Simulation summary

Task: estimate the DFT-r2SCAN result for Ba12Ir2Au5 (space group C2/m).
Answer: volume 42 Å³ per atom